Computed values

At the r²SCAN+rVV10 level, the reaction P-O + H2 → P-H + H-O of one molecule with one P-O bond in phosphosilicate glass with one P to eight Si (modelled as Si32P4O74) (at one 1.58 Å bond picked for a low transition state, with the attacked P bonded to 4 O, and the leaving O to 1 P and 1 Si at an angle of 143° to the bond, at the transition state) (remark: the glass is a bond-switching model; the highest of 2 saddles; the H passes by way of another atom; a higher saddle may lie on the way) shows a QTAIM charge of the attacked P center of 3.68 e, a Bader charge on the leaving O atom of -1.60 e, a Bader charge on the attacking H atom of the molecule of -0.47 e and a Bader charge of the transferred hydrogen of 0.49 e.
According to r²SCAN+rVV10, the reaction P-O + HF → P-F + H-O of one molecule with one P-O bond in BPSG oxide with atomic ratios B/Si = 3/14 and P/Si = 2/14 (simulation cell Si28B6P4O75) (at one 1.57 Å bond picked for a low transition state and for a low product, with the attacked P bonded to 4 O, and the leaving O to 1 P and 1 Si at an angle of 151° to the bond, before the molecule comes) (remark: the glass is a bond-switching model) has a QTAIM charge of the attacked P center of 3.77 e and a Bader charge on the leaving O atom of -1.60 e.